Simulation summary

formula & space group & system & functional & remark & result \\
\hline
Ir(111) with one fcc-bound O atom per four top-layer Ir atoms (2×2 periodicity) & - & Cl atom (bonded to Hf; one of 2 alike) of intact adsorbed HfCl4, adsorbed at a surface density of 0.98 × 10¹⁴ per cm² & PBEsol ΔSCF on r2SCAN+rVV10 geometries & not checked against measurements & core-level Cl 2p3/2 binding-energy shift (relative to Cl bonded to Hf in gaseous HfCl4, after adding the adsorbate-free surface's work function) -2.37 eV \\
third transition state in the aqueous cleavage of the Si-N bond of Si(OPO(OH)2)(OH)2-NHSiH3 (a cluster model of nitride in phosphoric acid) by acid hydrolysis with H3O⁺ & - & 3 further explicit waters, etchant at 1 mol/L, associative path; at this point: Si-N breaks & ωB97M-V/SMD//B3LYP-D4 & - & Si-N Wiberg bond order (bond to the leaving group) 0.17; intrinsic atomic orbital charge on the central Si 1.93 e; intrinsic atomic orbital charge on the leaving N -0.99 e \\
interstitial H in amorphous In-Sn oxide (In:Sn = 9:1) & - & charge -1, with H bonded to In at 1.89 Å, In at 2.27 Å, In at 2.34 Å, and 2.46 Å from the nearest O & r2SCAN meta-GGA & a learned potential made the glass; this method's wavenumbers just missed their lab check & highest harmonic wavenumber of H 1333 cm-1; Bader charge of H -0.46 e \\
AlN(0001), with three F for every four top Al atoms & - & etch step *AlF2 + HCl(g) → *AlF2-Cl + H (on 1 N) (HCl splitting its H-Cl bond), surface area of 1.00 nm² per cell & r2SCAN+rVV10 & not checked against measurements; a higher saddle may lie on the way; a lower path may exist; the polar slab has an unscreened field; the saddle covers only a later part of the step & activation barrier (from the adsorbed state) 1.34 eV; transition-state energy (relative to the separated reactants) 0.05 eV \\
SiOCH, modeled as methylated amorphous SiO2 with 2.8 Si-CH3 and 1.4 OH per nm² & - & reaction O-[C6H15Si]* + Ru(EtCp)2 → O-Ru(EtCp)* + [C6H15Si]EtCp (Ru(EtCp)2 = bis(ethylcyclopentadienyl)ruthenium) at a full inhibitor layer of (tert-butyl)(dimethylamino)dimethylsilane (bound by SiMe2(tBu)(NMe2) + H* → SiC6H15* + C2H7N; 0.7 per nm²), A = 1.45 nm² per cell & rev-vdW-DF2//r2SCAN+rVV10 & not checked against measurements; a structure isn't fully relaxed; from a constrained structure, not a true saddle; one patch of a glass that a learned potential made; the slab may have a lower form & transition-state energy (relative to the separated reactants) 2.75 eV; activation barrier (from the adsorbed state) 3.51 eV \\
MgO & Fm-3m & B on Mg's site next to F on O's site, charge +1, Cs symmetry, local vibrational mode: the 3rd highest of 3 & r2SCAN meta-GGA & its lab check passed, but had no case like this & harmonic wavenumber 764 cm-1; harmonic wavenumber (¹⁰B in place of ¹¹B at the defect's B) 785 cm-1 \\
a shorted capacitor of polar (Pca21) Hf0.5Zr0.5O2 (001) between W(110) electrodes & - & 8 cation planes thick, ordered alloy, bcc W strained to fit the film, single domain, polarization counted from cubic fluorite, with Si in place of all the outermost cations at its top interface, polarized away from the top interface, at the interface that the polarization points away from & r2SCAN+rVV10 & not checked against measurements; an interface reacted; the film reconstructed here & areal density of contacts from the film's O to the electrode's W 20.2 per nm²; shortest length of contacts from the film's O to the electrode's W 2.03 Å; mean length of contacts from the film's O to the electrode's W 2.16 Å; areal density of contacts from the film's Si to the electrode's W 7.6 per nm²; shortest length of contacts from the film's Si to the electrode's W 2.52 Å; mean length of contacts from the film's Si to the electrode's W 2.84 Å \\
amorphous 2:1:1 indium-gallium-zinc oxide & - & O atom (neighbours Ga at 2.00 Å (which has 5 O), In at 2.06 Å (4 O), In at 2.27 Å (5 O), In at 2.31 Å (3 O); 2.82 Å from the defect) at an O vacancy holding one H (charge -1; as H on metal; the missing O was bonded to 4 In; nearest metals In at 1.9 Å, In at 2.4 Å, In at 2.7 Å, In at 2.9 Å and In at 3.5 Å) & LAK ΔSCF on r2SCAN geometries & not checked against measurements; a learned potential made the glass; it may ionize in a larger cell; metals trap two of the electrons, and in HSE06 such forms are almost never as stable as charge +1; without the cell's charged background, about 0.2 eV higher per unit of positive charge & core-level O 1s binding-energy shift (relative to its element's mean in the defect-free film) 0.30 eV \\
A-type lanthanum oxide & - & defect pair of substitutional N on the O site and a La monovacancy, charge +1, spin 1/2, on the O site with 4 La at a mean 2.39 Å, about C1 symmetry, nucleus: La with 7 O at 2.35 to 2.61 Å and 1 N at 2.96 Å, 2.96 Å from the atom with the most spin & DD-PBE0 on HSE06 geometries & the isotropic part lacks core polarization & isotropic ¹³⁹La hyperfine coupling a 26.0 MHz; axial ¹³⁹La hyperfine coupling b (A∥ = a + 2b) 1.73 MHz \\
isolated neutral Ne–Au diatomic system & - & lowest-lying state found, taken as positive with the positive pole at Au & scalar-relativistic r2SCAN & - & dipole moment (1.2 Å apart) -6.44 D; dipole moment (1.3 Å apart) -5.16 D; dipole moment (1.4 Å apart) -4.29 D; dipole moment (1.5 Å apart) -3.66 D; dipole moment (1.6 Å apart) -3.17 D; dipole moment (1.8 Å apart) -2.40 D \\
c-boron nitride & - & substitutional P on the N site, neutral charge state, defect density 1×10²⁰ cm⁻³ & r2SCAN + T-matrix and Boltzmann transport & this method missed its lab check & lattice thermal conductivity at 300 K (with only the defect's mass change) 541 W/(m K); lattice thermal conductivity at 300 K (with only the defect's force-constant change) 666 W/(m K) \\
wurtzite Al0.75Sc0.25N doped with 8.33% In on the cation sites & - & unstressed, disorder represented by a single Al32Sc12In4N48 quasirandom cell & HSE06 hybrid DFT & - & longitudinal sound speed along c at open circuit 8.77 km/s \\
amorphous In-Zn oxide (In:Zn = 1:1) & - & In atom (neighbours O at 2.08, 2.10, 2.13, 2.17 and 2.21 Å; nearest metal In at 3.23 Å; 4.84 Å from the defect) at an O vacancy (charge +1; the missing O was bonded to 2 In and 1 Zn; nearest metals In at 2.0 Å, Zn at 2.1 Å, In at 2.3 Å, In at 3.1 Å and Zn at 3.8 Å) & HSE06 on r2SCAN geometries & a learned potential made the glass; it may ionize in a larger cell; this form is never the stable one in HSE06 & net s spin on the atom (in its PAW sphere) 0.002 electrons; net p spin on the atom (in its PAW sphere) 0.001 electrons; net d spin on the atom (in its PAW sphere) 0.001 electrons \\
SiCl4 adsorbed on hydroxylated wurtzite ZnO(10-10), with 3.0 terminal OH, 3.0 bridging OH and 3.0 H2O per nm² & - & coverage 0.75 per nm², reacted: split into SiOHCl3 (with OH from the surface, unbound) and Cl (on Zn), 1 Si-Cl bond opened & r2SCAN+rVV10 & not checked against measurements; other products may be lower & reactive adsorption energy from the gas (negative if exothermic) -1.76 eV \\
tetragonal Au2Be & I4/mmm & - & r2SCAN + Boltzmann transport with electron-phonon scattering & this method missed its lab check & phonon-limited resistivity at 295 K (along a) 8.22 μΩ cm; phonon-limited resistivity at 295 K (along c) 8.16 μΩ cm; phonon-limited resistivity at 295 K (from the conductivity's mean over directions) 8.20 μΩ cm; electron mean free path at 295 K, as ρλ over the phonon-limited resistivity 10.6 nm \\
decomposition of adsorbed CC(O)CHCO to adsorbed OCCHCO and adsorbed atomic carbon on the Co(0001) surface & - & - & harmonic transition-state theory on RPBE//rev-vdW-DF2 & - & log10 of the forward rate constant in s⁻¹ (200 °C) 5.5; log10 of the forward rate constant in s⁻¹ (300 °C) 6.8; log10 of the forward rate constant in s⁻¹ (400 °C) 7.7; log10 of the backward rate constant in s⁻¹ (300 °C, per site at unit coverages) 6.7 \\
oxygen-deficient Y-doped rutile TiO2 (2 Ti-site Y and 1 O vacancy in 8 f.u.) & - & pseudomorphic (110) film on IrO2, lowest-energy arrangement identified, space group P1, parent rutile axes, a ≤ b & DFT-LDA & not checked against measurements; the rutile cell is partly reconstructed; for one orientation of the dopants & lattice constant a 4.334 Å; lattice constant b 4.823 Å; lattice constant c 3.145 Å; volume per formula unit 32.47 Å³; largest deviation of a cell angle from 90° 9.0 degrees \\
the Si vacancy on Si-terminated MnP-type RhSi(001) & - & ideal cut, lowest-energy termination & RPBE & not checked against measurements; this ideal face wouldn't be stable in equilibrium & effective formation energy (against the bulk, stoichiometric crystal at 300 °C) -0.37 eV \\
HCHO on Si-terminated HfSi(210) (b < c < a setting) & - & - & r2SCAN+rVV10//rev-vdW-DF2 & the same calculation in rev-vdW-DF2 missed its lab check on binding energies & harmonic free energy of adsorption at 10 Pa (200 °C) -0.79 eV; harmonic free energy of adsorption at 10 Pa (300 °C) -0.53 eV; harmonic free energy of adsorption at 10 Pa (400 °C) -0.28 eV \\
one Ti atom on free-standing monolayer h-BN with a single B vacancy, at 2% biaxial tension & - & where it lands, in a periodic sheet of 71 atoms & r2SCAN+rVV10 & - & highest filled level relative to the vacuum (on the atom's side) -3.76 eV; lowest empty level relative to the vacuum (on the atom's side) -2.33 eV \\
gas-phase reaction HfCp2Cl2 + HF → HfCpFCl2 + CpH & - & - & r2SCAN-D4//PBE0-D3(BJ) & not checked against measurements & reaction enthalpy at 298 K -47.2 kJ/mol \\
aqueous cleavage of the Si-O bond of Si(OH)2-O in the ring Si(OH)2O(SiH2O)4 (a cluster model of SiO2) by water & - & +3 explicit H2O, pure H2O, associative & B3LYP-D4/C-PCM & this method missed its lab check & Gibbs energy rise at 25 °C (between the two points that set ωB97M-V's barrier) 85.2 kJ/mol \\
selenium diffusion along the Σ5 (310)[001] symmetric tilt grain boundary in fcc silver & - & - & RPBE & the same calculation in r2SCAN missed its lab check & energy of the substitutional Se above the most stable state of Se there 0.00 eV; energy of the pair of substitutional Se and a vacancy on Ag sites above the most stable state of Se there 0.28 eV; energy of the Se interstitial or interstitialcy above the most stable state of Se there 0.24 eV \\
lone ruthenium adatom on suspended monolayer 1H-MoSe2 with a molybdenum monovacancy & - & at the relaxed adatom position & r2SCAN+rVV10 & this method missed its lab check & distance from the sheet's mid-plane 0.00 Å \\
amorphous Si3N4 surface with 4.3 NH2 nm⁻² and 4.3 NH nm⁻² & - & reaction N-H* + MoCp2H2 → N-MoH(C5H5)2* + H2 (MoCp2H2 = bis(cyclopentadienyl)dihydridomolybdenum) at a full inhibitor layer of acetylacetone (enol) (bound by Hacac + NH2* → C5H7O2* + NH3; 3.4 per nm²), A = 1.16 nm² per cell & r2SCAN+rVV10 & not checked against measurements; from a constrained structure, not a true saddle; its edge-sharing tetrahedra may be unusually reactive; its electronic state is in doubt; one patch of a glass that a learned potential made; the slab has a lower form & transition-state energy (relative to the separated reactants) 5.86 eV; activation barrier (from the adsorbed state) 6.54 eV; shift of the transition-state energy by the inhibitor (inhibited less uninhibited surface, each at its best site) 4.03 eV \\
silicon dangling bond back-bonded to three silicon atoms near the interface of Al2O3 with Si(001) & - & 0.5 Å into the Si from interface 2, the lower (001) face of Si against Al2O3, total charge 0, reaction: Si• + HF → Si-F + H & r2SCAN+rVV10 & one path at one site in one model; the released atom ends up bonded, not free; an end point may not be fully relaxed; not checked against measurements & energy of the initial state relative to the neutral dangling bond alone and HF in the gas -0.58 eV; reaction energy from separated reactants to separated products 0.03 eV \\
SiCl2I adsorbed on Si-terminated Mo3Si(110) & - & - & r2SCAN+rVV10//rev-vdW-DF2 & the same calculation in rev-vdW-DF2 missed its lab check & formation energy (against HCl(g), SiH4(g), HI(g) and H2(g)) -4.00 eV \\
gaseous Ru(CO)4(SMe2) & - & name: tetracarbonyl(dimethyl sulfide)ruthenium & ωB97M-V//ωB97X-D3(BJ) & - & Ru 4d share of the extra electron's orbital in the fragmented anion 35 %; C 2p share of the extra electron's orbital in the fragmented anion 29 %; O 2p share of the extra electron's orbital in the fragmented anion 13 %; C 2s share of the extra electron's orbital in the fragmented anion 12 %; share of the extra electron's orbital in the fragmented anion that lies outside the free atoms' occupied shells 8 %; root-mean-square radius of the extra electron's orbital in the fragmented anion 2.0 Å \\
organosilicate glass (SiCOH) with 25% of its bridges as Si-CH2-Si (Si32C16O48H32 model) & - & reaction Si-O + H2O → Si-OH + H-O of one molecule with one Si-O bond, unreacted molecule beside one Si–O bond (1.63 Å, chosen for a low saddle-point energy), Si under attack 4-fold coordinated by O, leaving O 2-fold by Si at 134° to the bond & r2SCAN+rVV10 & the glass is a bond-switching model & Bader charge of the attacked Si 3.27 e; Bader charge of the leaving O -1.64 e; Bader charge of the molecule's O -1.23 e; Bader charge of the transferred H 0.60 e \\
layer-ordered wurtzite GaN with Sc on 41.7% of cation sites, all in every second (0001) cation layer & - & Ga28Sc20N48 supercell, zero stress, monodomain & DFT (PBEsol) & not checked against measurements & piezoelectric constant e33 1.44 C/m²; piezoelectric constant e31 -0.40 C/m²; piezoelectric constant e15 -0.30 C/m²; piezoelectric constant e31,f of a clamped film -1.17 C/m² \\
the reaction COH* → OH* + C* on Si-terminated IrSi(011) (axes b < a < c) & - & - & harmonic transition-state theory on optB88-vdW//rev-vdW-DF2 & the same calculation in rev-vdW-DF2 missed its lab check on barriers & log10 of the forward rate constant in s⁻¹ (200 °C) 3.3; log10 of the forward rate constant in s⁻¹ (300 °C) 4.9; log10 of the forward rate constant in s⁻¹ (400 °C) 6.1; log10 of the backward rate constant in s⁻¹ (300 °C, per site at unit coverages) 2.2 \\
amorphous InGaZnO4 (a-InGaZnO4) & - & O atom (bonded to 1 In and 2 Ga; 2.56 Å from the defect) at interstitial H (charge +1; as a hydroxyl; nearest metals Ga at 2.4 Å, Ga at 2.6 Å, In at 2.7 Å, In at 2.8 Å and In at 2.8 Å) & r2SCAN meta-GGA & not checked against measurements; a learned potential made the glass; without the cell's charged background, about 0.2 eV higher per unit of positive charge; with the core hole its sign may differ & initial-state O 1s binding-energy shift (relative to its element's mean in the defect-free film) 0.64 eV; initial-state O 1s binding-energy shift (relative to the same atom without the defect) 0.17 eV \\